DFT results

formula, space group, case, functional, calculated energy gap between occupied and unoccupied states [eV]
gamma-Li₃PS₄, -, "point defect I_S (site 2 of 3), 1 in every 16 substituted", GW (G0W0@r2SCAN), 2.100
orthorhombic TiSe₅, "Cmcm, no. 63", "point defect Te_Se (3-fold site), x_Te = 3.33%", rVV10, 0.000